{"compound": "isolated slab with 6 metal-atom layers built from bulk P42/nmc ZrO2 in the (101) orientation", "system": "indexed on a 3.6 × 3.6 × 5.2 Å cell, with 2 H2O taken up on each face, doped with 1 La for Zr and 1 interstitial H per 45 Å² cell, dopants in the middle layers", "method": "one-shot HSE06 on r2SCAN+rVV10 orbitals and geometries", "remark": "not checked against measurements", "energy of solution of hexagonal La2O3 with uptake of H2O and formation of monoclinic ZrO2 [eV per La]": 0.106}
{"compound": "freestanding (111)-oriented HfO2 thin film 6 cation layers thick, cut from the ferroelectric orthorhombic Pca2_1 phase", "system": "polar axis c, 1×2 cell, with 2 × (OH⁻ added on the positive face and H⁺ added on the negative face), doped with 2 La for Hf and 1 O vacancy per 90 Å² cell, dopants in the outermost cation layer at the polarization's positive face", "method": "LDA on r2SCAN+rVV10 geometries", "remark": "not checked against measurements", "solution energy (hexagonal La2O3 consumed, monoclinic HfO2 formed) [eV per La]": -1.692}